Computed values

Crystal, Space group, System, Functional, Result
YGe3, "Cmcm, No. 63", -, DFT (r2SCAN), average volume per atom 20.7 Å^3/atom
Lu2UO6, "P2/c, No. 13", "temperature: 900, bands: hse06, carriers: electrons, doping: 19", r2SCAN's bands fitted to HSE06's (with spin-orbit coupling), HSE06+SOC band gap of the bands used 2.73 eV
Sc8O3N2, "C2/m, No. 12", spin polarization neglected, DFT (r2SCAN), E_f -2.04 eV/atom
PbAu3O6, "R-3, No. 148", -, hybrid DFT (HSE06), computed Eg^dir 0.67 eV
Sr2GdRuO6, "P21/c, No. 14", -, DFT (r2SCAN), average volume per atom 13.9 Å^3/atom
V5SiB2, I4/mcm, "wavelength: 350, thickness: 10", DFT (PBEsol), b* value 0.0; chroma 1; solar absorption efficiency of a flat surface 43 %; luminous transmittance in daylight (10 nm film) 20 %; width of the hyperbolic energy window 0.00 eV; absolute reflectance anisotropy between polarizations at 350 nm 1 points
Sb2OSeS(01-1), "C2/m, No. 12", -, r2SCAN+rVV10, surface energy γ 0.21 J m-2
MnP-type MoAs, -, -, DFT (r2SCAN), "300 K resistivity of 8-nm-wide square nanowires from r2SCAN, corrected for spin-orbit interaction where applicable 63.0 micro-ohm cm; τ_Drude(300 K) 9.3 fs; ρph(77 K) from Ziman's formula (r2SCAN, with any SOC correction) 8.43 micro-ohm cm; intraband plasma energy at the r2SCAN level 3.06 eV; phonon-limited TCR at 300 K (r2SCAN, including any SOC correction) 0.365 % per K; resistivity anisotropy ρ_max/ρ_min (r2SCAN, with any spin-orbit correction) 1.88"
GaOF, "Pmn21, No. 31", -, hybrid DFT (HSE06), net spin moment 0.00 Bohr magnetons per atom
Hf3Zr2Si4(100), "P21/c, No. 14", -, DFT (r2SCAN), workfunction 4.92 eV
CaCr4C4, "I4/m, No. 87", -, DFT (r2SCAN), net spin moment 0.33 Bohr magnetons per atom
CaHgO2, "R-3m, No. 166", -, DD-RSH-CAM with spin-orbit coupling, computed bandgap 5.16 eV